First-principles data

With PET-OMat-S (machine-learned potential), we obtain for a neutral missing Ga atom in Al1 Ga1 Mg1 O4 (Imma) (relative to the pure elements, supercell of 28 atoms) an energy of formation of 8.62 eV. With DFT (PBEsol), we obtain for a (11-20) thin film of Al1 Ga1 N2 (thickness: approx. 8 Å) an E_vac − E_VBM of 5.76 eV. Calculations on the (001) surface of ZrGeO4 (I41/a) (10.7 Å film) with DFT (PBE) yield an E_surf of 0.85 J/m². Calculations on Si4 Ta1 Ti1 (F222) with r2SCAN meta-GGA yield a DOS within ~0.4 eV of EF of 0.256 states/eV per atom.